Calculated properties

| Crystal | Space group | System | Theory | Remark | ¹⁷⁷Hf isotropic hyperfine parameter a_iso [MHz] | Axial part (A∥ − A_iso)/2 of the ¹⁷⁷Hf hyperfine tensor [MHz] |
|---|---|---|---|---|---|---|
| monoclinic HfO2 | P21/c | F on O's site next to Y on Hf's site, charge -1, spin 1/2, on the O site with 3 Hf at a mean 2.08 Å, about C1 symmetry, nucleus: Hf with 6 O at 2.07 to 2.27 Å and 1 F at 2.16 Å, with the most spin | DD-PBE0 on HSE06 geometries | hardly checked against measurements for such a metal; the orbital term is left out, and may be large; the isotropic part lacks core polarization | -8.12 | 7.53 |